Calculated properties

crystal; case; theory; remark; result
the gas-phase insertion WOCl4 + SiHCl → WO(SiHCl2)Cl3; -; collision theory for hard spheres 5 Å across; "not checked against measurements; no saddle was found, and the real rate may be far lower; may be far slower at low pressure"; "upper bound on log10(k_∞/cm³ molecule⁻¹ s⁻¹) at 100 °C -9.5; upper bound on log10(k_∞/cm³ molecule⁻¹ s⁻¹) at 200 °C -9.5; upper bound on log10(k_∞/cm³ molecule⁻¹ s⁻¹) at 300 °C -9.4; upper bound on log10(k_∞/cm³ molecule⁻¹ s⁻¹) at 400 °C -9.4"
insertion reaction TaI5 + SiHCl → Ta(SiHClI)I4 in the gas phase; -; collision theory for hard spheres 5 Å across; "not checked against measurements; no saddle was found, and the real rate may be far lower; may be far slower at low pressure"; "upper bound on log10(k_∞/cm³ molecule⁻¹ s⁻¹) at 100 °C -9.5; upper bound on log10(k_∞/cm³ molecule⁻¹ s⁻¹) at 200 °C -9.5; upper bound on log10(k_∞/cm³ molecule⁻¹ s⁻¹) at 300 °C -9.5; upper bound on log10(k_∞/cm³ molecule⁻¹ s⁻¹) at 400 °C -9.4"
gas-phase reaction HfH2I2 + H2 → HfH3I + HI; -; collision-limit rate theory on CCSD(T)//ωB97X-D3(BJ); "the same calculation in ωB97M-V missed its lab check on rates; no saddle was found, and the real rate may be far lower"; "upper bound on log10(k_∞/cm³ molecule⁻¹ s⁻¹) at 100 °C -35.9; upper bound on log10(k_∞/cm³ molecule⁻¹ s⁻¹) at 200 °C -30.0; upper bound on log10(k_∞/cm³ molecule⁻¹ s⁻¹) at 300 °C -26.2; upper bound on log10(k_∞/cm³ molecule⁻¹ s⁻¹) at 400 °C -23.5"
gas-phase protolysis Ni(acac)2 + HN(CH3)2 → Ni(N(CH3)2)(acac) + Hacac; Hacac: acetylacetone (enol), acac: acetylacetonate; collision-limit rate theory on PW6B95-D3(BJ)//ωB97X-D3(BJ); "the same calculation in ωB97M-V missed its lab check on rates; no saddle was found, and the real rate may be far lower; a ground state's spin is unsure"; "upper bound on log10(k_∞/cm³ molecule⁻¹ s⁻¹) at 100 °C -24.0; upper bound on log10(k_∞/cm³ molecule⁻¹ s⁻¹) at 200 °C -20.7; upper bound on log10(k_∞/cm³ molecule⁻¹ s⁻¹) at 300 °C -18.5; upper bound on log10(k_∞/cm³ molecule⁻¹ s⁻¹) at 400 °C -17.0"
ligand-exchange pathway from Co(CH2CHCH2)(CO)3 + AlI3 to CoI(CO)3 + Al(CH2CHCH2)I2 in the gas phase; -; collision-limit rate theory on PBE0-D3(BJ)//ωB97X-D3(BJ); "not checked against measurements; no saddle was found, and the real rate may be far lower; needs a change of spin, so may be far slower; another path, which needs no crossing of spins, may set the rate"; "base-10 logarithm of an upper bound to the triplet-path bimolecular rate constant in cm³ molecule⁻¹ s⁻¹ at 100 °C in the high-pressure limit -11.2; base-10 logarithm of an upper bound to the triplet-path bimolecular rate constant in cm³ molecule⁻¹ s⁻¹ at 200 °C in the high-pressure limit -10.3; base-10 logarithm of an upper bound to the triplet-path bimolecular rate constant in cm³ molecule⁻¹ s⁻¹ at 300 °C in the high-pressure limit -9.9; base-10 logarithm of an upper bound to the triplet-path bimolecular rate constant in cm³ molecule⁻¹ s⁻¹ at 400 °C in the high-pressure limit -9.7"
ligand-exchange pathway from RhHCl2 + AlH3 to RhH2Cl + AlH2Cl in the gas phase; -; collision theory for hard spheres 5 Å across; "not checked against measurements; no saddle was found, and the real rate may be far lower; needs a change of spin, so may be far slower"; "log10 k (upper bound, k in cm³ molecule⁻¹ s⁻¹, singlet path, high-pressure limit, 100 °C) -9.4; log10 k (upper bound, k in cm³ molecule⁻¹ s⁻¹, singlet path, high-pressure limit, 200 °C) -9.3; log10 k (upper bound, k in cm³ molecule⁻¹ s⁻¹, singlet path, high-pressure limit, 300 °C) -9.3; log10 k (upper bound, k in cm³ molecule⁻¹ s⁻¹, singlet path, high-pressure limit, 400 °C) -9.2"
the gas-phase ligand exchange MgCp2 + Al(CH3)3 → Mg(CH3)Cp + Al(CH3)2Cp; -; collision-limit rate theory on PW6B95-D3(BJ)//ωB97X-D3(BJ); "not checked against measurements; no saddle was found, and the real rate may be far lower; one step's saddle wasn't found in DFT"; "upper bound on log10(k_∞/cm³ molecule⁻¹ s⁻¹) at 100 °C -18.7; upper bound on log10(k_∞/cm³ molecule⁻¹ s⁻¹) at 200 °C -16.5; upper bound on log10(k_∞/cm³ molecule⁻¹ s⁻¹) at 300 °C -15.1; upper bound on log10(k_∞/cm³ molecule⁻¹ s⁻¹) at 400 °C -14.1"
ligand-exchange pathway from MoH3Cl2 + AlH3 to MoH4Cl + AlH2Cl in the gas phase; -; collision-limit rate theory on PW6B95-D3(BJ)//ωB97X-D3(BJ); "not checked against measurements; no saddle was found, and the real rate may be far lower; the pair may lose H2 instead; one step's saddle wasn't found in DFT; the pair may be trapped as a complex"; "upper bound on log10(k_∞/cm³ molecule⁻¹ s⁻¹) at 100 °C -9.4; upper bound on log10(k_∞/cm³ molecule⁻¹ s⁻¹) at 200 °C -9.3; upper bound on log10(k_∞/cm³ molecule⁻¹ s⁻¹) at 300 °C -9.3; upper bound on log10(k_∞/cm³ molecule⁻¹ s⁻¹) at 400 °C -9.3"
the gas-phase protolysis NiCl2 + CH3SH → Ni(CH3S)Cl + HCl; -; collision-limit rate theory on CCSD(T)//ωB97X-D3(BJ); "the same calculation in ωB97M-V missed its lab check on rates; no saddle was found, and the real rate may be far lower; a large T1 diagnostic"; "upper bound on log10(k_∞/cm³ molecule⁻¹ s⁻¹) at 100 °C -14.0; upper bound on log10(k_∞/cm³ molecule⁻¹ s⁻¹) at 200 °C -12.9; upper bound on log10(k_∞/cm³ molecule⁻¹ s⁻¹) at 300 °C -12.2; upper bound on log10(k_∞/cm³ molecule⁻¹ s⁻¹) at 400 °C -11.7"
Rh(Me-amd)(CO)2(g) + HBr(g) → RhBr(CO)2(g) + HMe-amd(g); HMe-amd: N,N'-dimethylacetamidine, Me-amd: N,N'-dimethylacetamidinate; collision-limit rate theory on PBE0-D3(BJ)//ωB97X-D3(BJ); "the same calculation in ωB97M-V missed its lab check on rates; no saddle was found, and the real rate may be far lower; the pair may be trapped as a complex"; "upper bound on log10(k_∞/cm³ molecule⁻¹ s⁻¹) at 100 °C -10.5; upper bound on log10(k_∞/cm³ molecule⁻¹ s⁻¹) at 200 °C -9.8; upper bound on log10(k_∞/cm³ molecule⁻¹ s⁻¹) at 300 °C -9.6; upper bound on log10(k_∞/cm³ molecule⁻¹ s⁻¹) at 400 °C -9.5"
ligand-exchange pathway from TaH3F2 + AlH3 to TaH4F + AlH2F in the gas phase; -; collision-limit rate theory on ωB97M-V//ωB97X-D3(BJ); "not checked against measurements; no saddle was found, and the real rate may be far lower; the pair may be trapped as a complex"; "upper bound on log10(k_∞/cm³ molecule⁻¹ s⁻¹) at 100 °C -13.9; upper bound on log10(k_∞/cm³ molecule⁻¹ s⁻¹) at 200 °C -12.6; upper bound on log10(k_∞/cm³ molecule⁻¹ s⁻¹) at 300 °C -11.8; upper bound on log10(k_∞/cm³ molecule⁻¹ s⁻¹) at 400 °C -11.2"
ZnCl2(g) + (CH3)2NNH2(g) → Zn(CH3N(CH3)NH)Cl(g) + HCl(g); -; collision-limit rate theory on PBE0-D3(BJ)//ωB97X-D3(BJ); "the same calculation in ωB97M-V missed its lab check on rates; no saddle was found, and the real rate may be far lower"; "upper bound on log10(k_∞/cm³ molecule⁻¹ s⁻¹) at 100 °C -24.0; upper bound on log10(k_∞/cm³ molecule⁻¹ s⁻¹) at 200 °C -21.0; upper bound on log10(k_∞/cm³ molecule⁻¹ s⁻¹) at 300 °C -18.9; upper bound on log10(k_∞/cm³ molecule⁻¹ s⁻¹) at 400 °C -17.5"